{"formula": "Ga4BAs3Sb2", "sg": "Cm", "xc": "evGW0@PBEsol", "calculated Eg (direct) [eV]": 1.123}
{"formula": "AgInSTe", "sg": "I212121", "xc": "hybrid DFT (HSE06)", "calculated Eg (direct) [eV]": 1.151}